- VLi5O4F in Cm: r2SCAN density 2.82 g/cm³, energy above competing phases 65 meV/atom, cohesive energy 4.70 eV/atom
- TbTe in Fm-3m: PBE density 8.06 g/cm³, energy above competing phases 14 meV/atom, states at Fermi level 0.58 per eV per atom
- T2 phase W5SiB2: PBE volume 12.8 Å³/atom
- NbMgNa3O5 in P1: r2SCAN formation energy -2.45 eV/atom
- YK3F6 in Fm-3m: HSE06 computed least direct gap 7.88 eV, density 2.62 g/cm³, energy above competing phases 74 meV/atom
- Na3Mn2FeSb3 in Cmme: r2SCAN formation energy -0.40 eV/atom
- CaGeP2 in I-42d: HSE06 formation energy -0.59 eV/atom
- CsC8P in C2/m: r2SCAN+rVV10 bulk modulus 37 GPa